Computed values

bare α-Al2O3(0001) slab, ordered monolayer of the amine C4H11N (R-NH2 → RNH2*, R = butyl), 5.11 molecules/nm², 1 per cell | rev-vdW-DF2 (remark: this kind of calculation missed its lab check) | monolayer thickness (top atom of the uncoated surface to top atom of the molecules, excluding H): 6.3 Å